Computed values

TbAlSn2O7 (space group P21/c); r²SCAN+rVV10; elongation of the equilibrium morphology 1.03; equilibrium morphology flatness 1.14; area fraction of the dominant facet family in the Wulff shape 17 %; Wulff-averaged surface energy 1.40 J m⁻²; formation energy of a 5 nm nanoparticle -2.465 eV/atom; Wulff shape sphericity Ψ 0.93
Ca5Sb3 (space group P63/mcm); r²SCAN+rVV10; elongation of the equilibrium morphology 1; equilibrium morphology flatness 1.29; area fraction of the dominant facet family in the Wulff shape 31 %; Wulff-averaged surface energy 0.758 J m⁻²; formation energy of a 5 nm nanoparticle -1.005 eV/atom; Wulff shape sphericity Ψ 0.95
InAsTe3 (space group P21/m); r²SCAN+rVV10; elongation of the equilibrium morphology 1.092; equilibrium morphology flatness 2.04; area fraction of the dominant facet family in the Wulff shape 43 %; Wulff-averaged surface energy 0.28 J m⁻²; formation energy of a 5 nm nanoparticle -0.118 eV/atom; Wulff shape sphericity Ψ 0.84
D019 Ti3Ga (space group P63/mmc); r2SCAN; elongation of the equilibrium morphology 1.04; equilibrium morphology flatness 1; area fraction of the dominant facet family in the Wulff shape 51 %; Wulff-averaged surface energy 2.09 J m⁻²; formation energy of a 5 nm nanoparticle -0.083 eV/atom; Wulff shape sphericity Ψ 0.96
europium (space group Cmme); r2SCAN; elongation of the equilibrium morphology 1.01; equilibrium morphology flatness 1.06; area fraction of the dominant facet family in the Wulff shape 39 %; Wulff-averaged surface energy 0.53 J m⁻²; formation energy of a 5 nm nanoparticle 0.181 eV/atom; Wulff shape sphericity Ψ 0.95
L10 NiPt (space group P4/mmm); r2SCAN; elongation of the equilibrium morphology 1; equilibrium morphology flatness 1.01; Wulff-averaged surface energy 1.855 J m⁻²; formation energy of a 5 nm nanoparticle 0.069 eV/atom; Wulff shape sphericity Ψ 0.91
CaZnF4 (space group I41/a); r²SCAN+rVV10; elongation of the equilibrium morphology 1; equilibrium morphology flatness 1.041; area fraction of the dominant facet family in the Wulff shape 37 %; Wulff-averaged surface energy 0.75 J m⁻²; formation energy of a 5 nm nanoparticle -3.367 eV/atom; Wulff shape sphericity Ψ 0.95
Ti2V2C3 (space group C2/m); r2SCAN; elongation of the equilibrium morphology 1.04; equilibrium morphology flatness 1.04; area fraction of the dominant facet family in the Wulff shape 64 %; Wulff-averaged surface energy 2.23 J m⁻²; formation energy of a 5 nm nanoparticle -0.601 eV/atom; Wulff shape sphericity Ψ 0.83
BaCa2Ti2O7 (space group I4/mmm); r²SCAN+rVV10; elongation of the equilibrium morphology 1.01; equilibrium morphology flatness 1; area fraction of the dominant facet family in the Wulff shape 29 %; Wulff-averaged surface energy 1.27 J m⁻²; formation energy of a 5 nm nanoparticle -3.321 eV/atom; Wulff shape sphericity Ψ 0.92
YIr4B4 (space group P42/n); r2SCAN; elongation of the equilibrium morphology 1.18; equilibrium morphology flatness 1; area fraction of the dominant facet family in the Wulff shape 27 %; Wulff-averaged surface energy 1.98 J m⁻²; formation energy of a 5 nm nanoparticle -0.426 eV/atom; Wulff shape sphericity Ψ 0.95
TlCu4Se3 (space group P4/mmm); r²SCAN+rVV10; elongation of the equilibrium morphology 1; equilibrium morphology flatness 1.41; Wulff-averaged surface energy 0.427 J m⁻²; formation energy of a 5 nm nanoparticle -0.165 eV/atom; Wulff shape sphericity Ψ 0.90
SbSi2Te4 (space group C2/m); r²SCAN+rVV10; elongation of the equilibrium morphology 1.1; equilibrium morphology flatness 1.278; area fraction of the dominant facet family in the Wulff shape 25 %; Wulff-averaged surface energy 0.30 J m⁻²; formation energy of a 5 nm nanoparticle 0.173 eV/atom; Wulff shape sphericity Ψ 0.93
Ba2LaBiO6 (space group C2/m); r²SCAN+rVV10; elongation of the equilibrium morphology 1.06; equilibrium morphology flatness 1.03; area fraction of the dominant facet family in the Wulff shape 26 %; Wulff-averaged surface energy 1.08 J m⁻²; formation energy of a 5 nm nanoparticle -2.524 eV/atom; Wulff shape sphericity Ψ 0.94
Sc5Sb4S (space group I4/mmm); r²SCAN+rVV10; elongation of the equilibrium morphology 1.01; equilibrium morphology flatness 1; area fraction of the dominant facet family in the Wulff shape 67 %; Wulff-averaged surface energy 0.63 J m⁻²; formation energy of a 5 nm nanoparticle -1.146 eV/atom; Wulff shape sphericity Ψ 0.81
Pt2Mo-type MoNi2; r2SCAN; elongation of the equilibrium morphology 1; equilibrium morphology flatness 1.09; area fraction of the dominant facet family in the Wulff shape 35.8 %; Wulff-averaged surface energy 2.75 J m⁻²; formation energy of a 5 nm nanoparticle 0.220 eV/atom; Wulff shape sphericity Ψ 0.95
CaLa2CoO6 (space group R-3); r2SCAN; elongation of the equilibrium morphology 1; equilibrium morphology flatness 1.046; area fraction of the dominant facet family in the Wulff shape 47 %; Wulff-averaged surface energy 0.90 J m⁻²; formation energy of a 5 nm nanoparticle -2.756 eV/atom; Wulff shape sphericity Ψ 0.92